formula & space group & case & theory & remark & formation energy [eV] \\
\hline
Ca2AgZn5 & P21/m & neutral Zn vacancy (8-fold site), 32-atom cell, from the pure elements & PET-OMAD-S (machine-learned potential) & - & 1.04 \\
Pd$_{4}$Mg$_{3}$Sb & R$\bar{3}$m & neutral magnesium monovacancy (VMg) (14-fold site), 32-atom host supercell, chemical potentials taken from the elemental phases & r2SCAN-L & doubtful: it includes the strain energy of another functional's geometry & 1.77 \\